DFT results

Crystal & System & Theory & Remark & Result \\
\hline
Ru(0001) with one hcp-bound O atom per four top-layer Ru atoms (2×2 periodicity) & N atom (in H3N2; bonded to H and N, and to 2 Ru of the surface) of the adsorbed product of the step N2H4 → NHNH2* + H* (N2H4 dissociates at a bond to H), coverage = 0.99/nm2 & r2SCAN+rVV10 & the product may have lower forms & bond length N-H 1.02 Å; bond length N-N 1.44 Å; bond length N-Ru (to the surface) 2.08 Å; height above the adsorbate-free surface's top heavy atom 0.5 Å \\
β-Si$_3$N$_4$(0001) (6.0 NH$_2$/nm², 6.0 NH/nm²) & surface N atom (bonded to 2 H and Si, and to Al of the adsorbate; donating an H bond to N; level with the adsorbate-free surface's top heavy atom; one of 2 alike) beside the adsorbed product of the step N-AlMeCl* + NH3 → N-AlCl(NH2)* + CH4 (earlier: AlMe2Cl monomer binds at N-H and loses Me as CH4), coverage = 0.67/nm2 & r2SCAN+rVV10 & the product may have lower forms & bond length N-H 1.02 Å; bond length N-Si 1.79 Å; bond length N-Al (to the adsorbate) 2.21 Å; hydrogen-bond length from H to its acceptor (donated to N) 2.16 Å \\